compound & symmetry & case & functional & lowest optical phonon at the zone centre (negative if imaginary) [cm⁻¹] \\
\hline
LiSrAs & P63/mmc & - & DFT (PBEsol) & 85.86 \\
HfZrS3Te & Cm, no. 8 & +1.5% biaxial strain in the (100) plane, other dimensions held & rVV10 & 56.37 \\